Calculated properties

## CH3CHOH adsorbed on Ru(0001) precovered with 1.3 dmpd per nm², 1.59 nm² cell, dmpd: 2,4-dimethylpentadienyl
optB88-vdW//rev-vdW-DF2 results
remark: the same calculation in rev-vdW-DF2 missed its lab check on clean surfaces
ΔEf (vs. CH4(g), H2O(g), H2(g)): 1.38 eV